Task: estimate the transition-state theory on optB88-vdW//r²SCAN+rVV10 (no better than guessing on published processes) result for the initial uptake of bis(cyclopentadienyl)ruthenium after the inhibitor bis(dimethylamino)dimethylsilane (100 Pa; a full layer wherever it stays) on bare (100) face of TiN vs. amorphous SiO2 with 4.1 OH per nm² (p_precursor = 10 Pa) (remark: r2SCAN+rVV10 missed its lab check on sticking probabilities; first steps on ideal surfaces, not a film's selectivity; one patch of a glass that a learned potential made; the limits are for a further step that takes 1 s or no time; the slab has a lower form; this approach missed its lab check on selectivity; uptake on SiO2 may be too high; uptake on TiN(100) is rough).
Answer: lower-bound log₁₀ uptake-rate ratio, TiN(100)/SiO2, at 150 °C 6.1, lower-bound log₁₀ uptake-rate ratio, TiN(100)/SiO2, at 250 °C 4.3, lower-bound log₁₀ uptake-rate ratio, TiN(100)/SiO2, at 350 °C 7.5, upper limit of the base-10 logarithm of the uptake rate on TiN(100) relative to SiO2 at 150 °C 9.1, upper limit of the base-10 logarithm of the uptake rate on TiN(100) relative to SiO2 at 250 °C 6.7 and upper limit of the base-10 logarithm of the uptake rate on TiN(100) relative to SiO2 at 350 °C 10.5